Simulation summary

| Formula | Space group | Case | Theory | Remark | Result |
|---|---|---|---|---|---|
| ErZrMn₄Si₄ | P4/mmm | - | r2SCAN+DMFT at 600 K with a fixed double counting | 4f levels left out | light transmittance τv (metal film, thickness 10 nm, DMFT) 27 %; Eg from paramagnetic DMFT optics 0.0 eV; ∫σ_DMFT(ω)dω/∫σ_band(ω)dω for ħω below 0.5 eV 55 %; absorption coefficient at a wavelength of 5000 nm from dynamical mean-field theory 23.4 per μm; DMFT-calculated reflectivity R at λ = 5000 nm 81 %; α_sol (flat surface, DMFT) 46.4 % |
| HfZrO₄ | P2₁/c | temperature: 300 | HSE06 | - | maximum directional lattice thermal conductivity κ_lat at T = 300 K (BTE with HSE06 force constants) 18.07 W/(m K); isotopically pure mean κL at 300 K (HSE06, BTE) 15.32 W/(m K); τ_4ph⁻¹/τ_tot⁻¹ for heat-carrying phonons at T = 300 K (HSE06, Boltzmann equation) 5.3 %; phonon mean free path at which the normalized cumulative κL reaches 0.5 (BTE with HSE06, T = 300 K) 38.7 nm; lattice thermal conductivity along the a axis at 300 K from the Boltzmann transport equation with HSE06 14.66 W/(m K); κ_lat along the b axis at 300 K from the phonon Boltzmann equation in HSE06 13.50 W/(m K) |